First-principles data

According to r2SCAN+rVV10, Zn2PdIrS5 [Cmcm] has a density of 5.59 g/cc, a ΔE vs. competing phases of 398 meV/atom, a cohesive energy per atom of 3.74 eV per atom and a density of states at the Fermi level of 0.55 per eV per atom.